Simulation summary

We ran PET-OMAD-S (machine-learned potential) on NiMg₂O₄ [Imma] and found that its lowest optical phonon frequency at Γ (imaginary shown as negative) is 207.0 1/cm.

We ran GGA-PBEsol on Ni₁₂Co₃Mn [P4/mmm] and found that its density of states within about 0.4 eV of the Fermi energy is 1.284 states/eV per atom, its spin polarization near the Fermi level is -58.98 % and its max. atomic spin moment ms is 3.187 Bohr magnetons.

We ran HSE on B6As5Sb [Cm] (-1% biaxial strain in the (001) plane) and found that its first-shell As bond distance (max.) is 2.101 angstrom and its strain along the (001) plane normal is 0.458 %.

When Cd₆Si₂NF [Fm3̄m] (on the lattice of Ca6Si2NF) is calculated with HSE, the density of states within about 0.2 eV of the Fermi energy is 0.290 states/eV per atom.